First-principles data

Compound, Space group, Functional, Result, expt.
Zn4S3O, P-43m, PBE, density ρ 4.310 g/cm³; average distance from each atom to its closest neighbor 2.176 Å; cell parameter a 5.241 Å; average distance from O to its 4 nearest neighbors 2.077 Å; average distance from S to its 4 nearest neighbors 2.341 Å, -
Au2K6Si5Ge3, "Pm, No. 6", r2SCAN, density ρ 3.453 g/cm³; average distance from each atom to its closest neighbor 2.776 Å; cell parameter a 5.973 Å; b lattice parameter 11.93 Å; c lattice constant 6.663 Å; lattice angle β of the conventional cell 90.00 °, -
Sn3CaSe3S, "Pm-3m, No. 221", PBEsol, density ρ 5.413 g/cm³; average distance from each atom to its closest neighbor 2.944 Å; cell parameter a 5.887 Å; average distance from Se to its 6 nearest neighbors 2.944 Å; average distance from S to its 6 nearest neighbors 2.944 Å, -
AlIn2Ga3As6, P31m, PBEsol, density ρ 5.186 g/cm³; average distance from each atom to its closest neighbor 2.475 Å; cell parameter a 7.081 Å; c lattice constant 6.748 Å; average distance from In to its 4 nearest neighbors 2.604 Å; average distance from Al to its 4 nearest neighbors 2.436 Å, -
LiSbSe2, "I41/amd, No. 141", PBEsol, density ρ 5.317 g/cm³; average distance from each atom to its closest neighbor 2.798 Å; cell parameter a 5.597 Å; c lattice constant 11.43 Å; average distance from Se to its 6 nearest neighbors 2.818 Å, -
Ca12Si3GeO4, "Pmm2, No. 25", PBEsol, density ρ 2.858 g/cm³; average distance from each atom to its closest neighbor 2.485 Å; cell parameter a 6.593 Å; b lattice parameter 9.338 Å; c lattice constant 6.622 Å; average distance from Si to its 12 nearest neighbors 3.306 Å, -
ordered AlP0.75Sb0.25, "Amm2, No. 38", PBE, density ρ 2.914 g/cm³; average distance from each atom to its closest neighbor 2.423 Å; cell parameter a 4.017 Å; b lattice parameter 8.049 Å; c lattice constant 11.37 Å; average distance from P to its 4 nearest neighbors 2.423 Å, -
Mg2TiSiO6, Cm, PBE, density ρ 3.628 g/cm³; average distance from each atom to its closest neighbor 1.846 Å; cell parameter a 11.16 Å; b lattice parameter 2.899 Å; c lattice constant 6.472 Å; lattice angle β of the conventional cell 105.4 °, -
Pt2Pd2GeSi3, "Pm, No. 6", PBEsol, density ρ 10.50 g/cm³; average distance from each atom to its closest neighbor 2.434 Å; cell parameter a 5.600 Å; b lattice parameter 3.553 Å; c lattice constant 6.038 Å; lattice angle β of the conventional cell 90.30 °, -
lanthanum scandate, "C2/m, No. 12", LDA, density ρ 5.561 g/cm³; average distance from each atom to its closest neighbor 2.088 Å; cell parameter a 13.28 Å; b lattice parameter 3.353 Å; c lattice constant 6.679 Å; lattice angle β of the conventional cell 111.4 °, "LaScO3 (perovskite, Pnma): density = 5.786 g/cm³ (from unit-cell volume)"
lithium magnesium cobalt phosphide (LiMgCo12P8), "P-6m2, No. 187", PBE, density ρ 6.591 g/cm³; average distance from each atom to its closest neighbor 2.268 Å; cell parameter a 6.549 Å; c lattice constant 6.689 Å; average distance from Mg to its 12 nearest neighbors 2.752 Å; average distance from Li to its 12 nearest neighbors 2.749 Å, -
zirconium cobalt bismuth antimonide (Zr2Co2BiSb), "P-4m2, No. 115", PBEsol, density ρ 9.319 g/cm³; average distance from each atom to its closest neighbor 2.626 Å; average distance from Bi to its 4 nearest neighbors 2.656 Å; average distance from Sb to its 4 nearest neighbors 2.611 Å, -